Computed values

HSE06 run on monoclinic ZrO2 (space group P21/c), La on Zr's site next to interstitial H, charge -1, spin 1/2, about C1 symmetry, nucleus: Zr with 7 O at 2.14 to 2.23 Å and 1 H at 2.37 Å, with the most spin (remark: hardly checked against measurements for such a metal; this charge is never the stable one; the orbital term is left out, and may be large; the isotropic part lacks core polarization) finished: axial hyperfine parameter b of ⁹¹Zr (defined by A∥ = a + 2b) = -12.4 MHz